DFT results

[r2SCAN+rVV10+SOC] (001) Ta2WC3 surface (space group I4/mmm), 6.6 Å film (remark: doubtful: it includes the strain energy of another functional's geometry): specific surface energy = 1.82 J m⁻²
[HSE06] (0001) PtPd3Bi8 surface (space group R-3), 7.8 Å film (remark: doubtful: it includes the strain energy of another functional's geometry): specific surface energy = 0.64 J m⁻²
[PBEsol] ZrRuNiIn (space group F-43m), (110) surface, 4.5 Å film: specific surface energy = 1.60 J m⁻²
[AM05] (100) SrPd2Si2 surface (space group I4/mmm), 4.3 Å film (remark: doubtful: it includes the strain energy of another functional's geometry): specific surface energy = 1.16 J m⁻²
[r2SCAN] ScNiGa2 (space group Cmcm), (001) surface, 9.6 Å film: specific surface energy = 1.85 J m⁻²
[HSE06] (110) Ir2ZnAl surface (space group Fm-3m), 10.6 Å film (remark: doubtful: it includes the strain energy of another functional's geometry): specific surface energy = 2.37 J m⁻²
[PBEsol] (010) Ti4Ir3 surface (space group P-1), 11.5 Å film: specific surface energy = 2.21 J m⁻²
[MACE-MPA-0 (machine-learned potential)] (001) Y2ZrSb3 surface (space group I4/mmm), 9.0 Å film: specific surface energy = 0.50 J m⁻²
[PET-OMAD-S (machine-learned potential)] (001) Sr5Ca2 surface (space group C2/c), 10.6 Å film: specific surface energy = 0.42 J m⁻²
[HSE06] (110) Ir3PtAl4 surface (space group P4/mmm), 4.1 Å film (remark: doubtful: it includes the strain energy of another functional's geometry): specific surface energy = 2.35 J m⁻²
[r2SCAN+SOC] (001) NbPtGe surface (space group Pnma), 15.0 Å film (remark: doubtful: it includes the strain energy of another functional's geometry): specific surface energy = 1.86 J m⁻²
[PBEsol] (010) HfMoN2 surface (space group Pnma), 7.5 Å film: specific surface energy = 2.55 J m⁻²